Compound	Space group	System	Method	Remark	Result
amorphous InGaZnO$_{4}$	-	O atom (bonded to 2 In, 1 Ga and 1 Zn; 2.82 Å from the defect) at interstitial H (charge -1; as a hydroxyl; nearest metals Ga at 2.3 Å, In at 2.8 Å, In at 2.9 Å, In at 3.2 Å and In at 3.3 Å)	r2SCAN	such values missed their lab check; a learned potential made the glass; it may ionize in a larger cell; metals trap two of the electrons, and in HSE06 such forms are almost never as stable as charge +1	quadrupole coupling C_Q of ¹⁷O 2.31 MHz; field-gradient asymmetry η 0.46
reaction Ti(CH3CH(CH3)OH)(CH3CH(CH3)O)(NH2)* → Ti(CH3CH(CH3)O)(NH2)* + CH3CH(CH3)OH* on N/Ti-terminated TiN(100)	-	-	optB88-vdW//rev-vdW-DF2	the same calculation in rev-vdW-DF2 missed its lab check	activation barrier from the adsorbed reactant 0.32 eV
gaseous Al(CF3)2	-	name: bis(trifluoromethyl)aluminium	ωB97X-D3(BJ)	-	zero-point energy 0.731 eV
zirconium(IV) silicate (ZrSiO$_{4}$)	I4$_{1}$/amd	O vacancy (V$_\text{O}$), charge -1, spin 1/2, about Cs symmetry, nucleus: Zr with 7 O at 2.11 to 2.29 Å, 3.56 Å from the atom with the most spin	r2SCAN on HSE06 geometries	hardly checked against measurements for such a metal; the orbital term is left out, and may be large; the isotropic part lacks core polarization; in a test radical the isotropic part was over 25% off the all-electron value	axial ⁹¹Zr hyperfine coupling b (A∥ = a + 2b) 1.37 MHz